First-principles data

crystal & system & functional & remark & intrinsic coercive field from the path's steepest slope (forward) [MV/cm] & intrinsic coercive field from the path's steepest slope (backward) [MV/cm] \\
\hline
polar orthorhombic (Pca21) HfO2 with Al on 18.8% of the cation sites and compensating vacancies on 4.69% of the O sites & stress-free, one quasi-random Hf26Al6O61 cell, uniform polarization reversal with oxygen crossing the cation planes, through Pbcm & PBEsol & the same calculation in r2SCAN+rVV10 missed its lab check; the polar phase is strongly distorted; real films switch at far lower fields & 18.9 & 19.7 \\
wz-AlN with Hf and compensating vacancies on 12.5% and 4.17% of the cation lattice sites, respectively & zero stress, one Al$_{40}$Hf$_{6}$N$_{48}$ SQS supercell, coherent switching path through the planar layered-hexagonal structure & r2SCAN & the same calculation in r2SCAN+rVV10 missed its lab check; real films switch at far lower fields & 20.3 & 20.4 \\
Y/F co-substituted polar orthorhombic HfO$_{2}$, Y at 6.25% of the cation sublattice and F at 3.12% of the anion sublattice & zero stress, single Hf$_{30}$Y$_{2}$O$_{62}$F$_{2}$ SQS, homogeneous polarization switching via the tetragonal phase & LDA & the same calculation in r2SCAN+rVV10 missed its lab check; the tetragonal structure is distorted; real films switch at far lower fields & 16.6 & 16.2 \\
Hf$_{0.5}$Zr$_{0.5}$O$_{2}$:Ge (Pca2₁, Ge on 3.12% of cation sites) & zero stress, single Zr$_{16}$Hf$_{15}$GeO$_{64}$ SQS, homogeneous polarization switching via Pbcm, O ions crossing the cation planes & LDA & the same calculation in r2SCAN+rVV10 missed its lab check; real films switch at far lower fields & 15.8 & 16.0 \\
polar orthorhombic (Pca21) Hf0.5Zr0.5O2 with Be on 3.12% of the cation sites and compensating vacancies on 1.56% of the O sites & stress-free, one quasi-random Zr16Hf15BeO63 cell, uniform polarization reversal through the tetragonal structure & r2SCAN & the same calculation in r2SCAN+rVV10 missed its lab check; real films switch at far lower fields & 13.3 & 9.7 \\
Hf$_{0.5}$Zr$_{0.5}$O$_{2}$ (polar orthorhombic, No. 29) doped with In and Ta on 6.25% and 6.25% of the cation sites respectively & stress-free, one SQS (Hf$_{14}$Zr$_{14}$In$_{2}$Ta$_{2}$O$_{64}$), homogeneous switching, polar layers become spacers and spacers become polar & PBEsol & the same calculation in r2SCAN+rVV10 missed its lab check; another path to the same state is lower; real films switch at far lower fields & 13.9 & 14.3 \\
Hf$_{0.5}$Zr$_{0.5}$O$_{2}$:Si (Pca2₁, Si on 6.25% of cation sites) & (001) film, -3% biaxial strain, Hf$_{15}$Zr$_{15}$Si$_{2}$O$_{64}$ SQS cell, homogeneous polarization switching via the tetragonal phase & LDA & the same calculation in r2SCAN+rVV10 missed its lab check; real films switch at far lower fields & 22.0 & 14.9 \\
Pca2_1 HfO$_{2}$:Sn with 3.12% Sn on the cation sublattice and 3.12% uncompensated O vacancies on the O sublattice & zero stress, single Hf$_{31}$SnO$_{62}$ SQS, homogeneous polarization switching via Pbcm, O ions crossing the cation planes & LDA & the same calculation in r2SCAN+rVV10 missed its lab check; real films switch at far lower fields & 22.6 & 15.6 \\
wz-ZnO with In and compensating vacancies on 4.17% and 2.08% of the cation lattice sites, respectively & zero stress, one Zn$_{45}$In$_{2}$O$_{48}$ SQS supercell, coherent switching path through the planar layered-hexagonal structure & r2SCAN & the same calculation in r2SCAN+rVV10 missed its lab check; real films switch at far lower fields & 15.0 & 15.9 \\
polar orthorhombic (Pca21) Hf0.5Zr0.5O2 with Ce on 6.25% of the cation sites & (001) film at 0% biaxial strain, one quasi-random Hf15Zr15Ce2O64 cell, uniform polarization reversal with the polar and spacer layers swapping roles & r2SCAN+rVV10 & this method missed its lab check; real films switch at far lower fields & 12.3 & 12.2 \\
wurtzite-structure GaN with 16.7% of its cation sites occupied by Gd & 0% biaxially strained (0001) film, disorder represented by a single Ga$_{40}$Gd$_{8}$N$_{48}$ SQS, concerted polarization flip through the flat-layered hexagonal structure & r2SCAN+rVV10 & this method missed its lab check; real films switch at far lower fields & 37.9 & 37.7 \\
HfO$_{2}$ (polar orthorhombic Pca2₁) doped with Mg on 3.12% of the cation sublattice and charge-balanced by vacancies on 1.56% of O sites & (001)-oriented film at 0% epitaxial strain, biaxial, one Hf$_{31}$MgO$_{63}$ special quasirandom structure, uniform switching through the Pbcm phase, oxygen ions passing through the cation planes & r2SCAN+rVV10 & this method missed its lab check; real films switch at far lower fields & 17.5 & 17.4 \\